Experimentally, unstrained GaSe (hexagonal, P63/mmc) has an electron mass of 1.6 m_e (along c).
Q: What does DFT-LDA give for 4H-GaSe (-0.5% axial strain in the [11-20] direction)?
A: The electron effective mass is 0.10 electron masses.

Task: estimate the rigid-ion Morse (force field) result for rhombohedral ordered ZnSn0.5Ge0.5O3 (R3, #146).
Answer: elastic constant C44 105.8 GPa, Poisson's ratio (Hill average) 0.279, longitudinal speed of sound in a polycrystal 7.228 km/s, transverse speed of sound in a polycrystal 4.002 km/s and elastic Debye temperature 611.8 K

Measurements on CdS (P63mc) find a longitudinal speed of sound of 4.5 km/s (single crystal, 300 K, piezoelectrically active mode), a transverse speed of sound of 1.8 km/s (300 K) and a Debye temperature of 215 K (from elastic constants, low-temperature limit, T = 0).
Q: What does WC give for B1 CdS?
A: The longitudinal speed of sound in a polycrystal is 4.801 km/s, the transverse speed of sound in a polycrystal is 2.506 km/s and the elastic Debye temperature is 309.4 K.

Q: What does DFT (PBE) give for LaGaBi2O6 (R3)?
A: The elastic constant C33 is 85.02 GPa, the elastic constant C44 is 38.29 GPa, the Poisson's ratio (Hill average) is 0.334, the longitudinal speed of sound in a polycrystal is 4.180 km/s, the transverse speed of sound in a polycrystal is 2.085 km/s and the elastic Debye temperature is 280.5 K.